First-principles data

1. Nb10Ge7 (P-31m), neutral H interstitial, 34-atom cell, Nb-rich: TM (remark: doubtful: it includes the strain energy of another functional's geometry) E_form -0.19 eV